First-principles data

pristine TiN(100) against an amorphous TiO<sub>2</sub> surface carrying 4.1 OH groups per nm², initial uptake of TiCl4 with no inhibitor, p<sub>precursor</sub> = 10 Pa
functional: transition-state theory on optB88-vdW//r2SCAN+rVV10 (no better than guessing on published processes)
remark: r2SCAN+rVV10 missed its lab check on sticking probabilities; first steps on ideal surfaces, not a film's selectivity; one patch of a glass that a learned potential made; this approach missed its lab check on selectivity; uptake on TiN(100) may be too high; uptake on TiO2 may be too high
decades of uptake selectivity, TiN(100) over TiO<sub>2</sub>, at 150 °C: 0.0
decades of uptake selectivity, TiN(100) over TiO<sub>2</sub>, at 250 °C: 0.0
decades of uptake selectivity, TiN(100) over TiO<sub>2</sub>, at 350 °C: 0.0